DFT results

hybrid DFT (HSE06) gives RbEuZrF7 [Cmcm, no. 63] a calculated Eg of 2.5 eV.
r²SCAN+U gives Rb6ZnCoO5 [Cm, no. 8] an electric field gradient Vzz at Zn of 20.4 ×10²¹ V/m², an EFG asymmetry (Zn) of 0.13, an absolute value of eQV_zz/h at the zinc nucleus of 60.3 MHz, a highest-frequency Zn NQR line of 18.0 MHz, an electric field gradient Vzz at Co of 4.99 ×10²¹ V/m² and an EFG asymmetry (Co) of 0.66.
hybrid DFT (HSE06) predicts that Ra2UHfO6 [Fm-3m, no. 225] has a maximum absolute site-projected moment within U spheres of 1.67 μ_B.
DFT (r2SCAN) predicts that Ta6RhIr [Pm-3] has a real part of the relative permittivity at 633 nm of 4.6 and an ε″(633 nm) of 40.